Computed values

Calculations on a (100) slab of BaScO2I [Cmcm] (film 9.1 angstroms in thickness) with revPBE yield a conduction band minimum below the vacuum level of 3.58 eV.
Experiment gives BN (cubic, F-43m) an electron affinity of -0.3 eV. Calculations on a (110) slab of cubic BN (film 5.1 angstroms in thickness) with DFT (PBEsol) yield a conduction band minimum below the vacuum level of 4.02 eV.
With WC, we obtain for a (11-20) slab of Ga2CO [R3m] (film 8.2 angstroms in thickness) a conduction band minimum below the vacuum level of 4.79 eV.
With revPBE, we obtain for a 2D form of WMoSO3 (remark: doubtful) a conduction band minimum below the vacuum level of 3.96 eV.